First-principles data

LaPrZn₆Si₄ [P6/mmm, hexagonal] / PW91 (remark: doubtful: it includes the strain energy of another functional's geometry) / energy relative to the composition-weighted average of LaZn₃Si₂ and PrZn₃Si₂ in their P6/mmm forms -134.6 meV atom⁻¹